With r2SCAN+rVV10, we obtain for calcium telluride (P63/mmc, hexagonal) an electrons' distance to the next band at their edge of 0.44 eV, a holes' least distance to the next band, among the states near their edge of 0.91 eV, a hole mass in the lightest direction of 0.20 mₑ, a hole mass in the heaviest direction of 0.75 mₑ, a distance from the holes' edge to the other spin's of 0.00 eV and a holes' distance to the next band at their edge of 1.06 eV.